Calculated properties

Crystal; Space group; Theory; Volume-specific absorption cross-section σ_abs/V of a small sphere in H₂O (400–700 nm) [μm²/μm³]; Volume-specific absorption cross-section σ_abs/V of a small sphere in H₂O (700–1350 nm) [μm²/μm³]
ScHfB4; P6/mmm; r2SCAN; 11; 12
B2CCa; P4_2/mbc; r2SCAN; 25; 13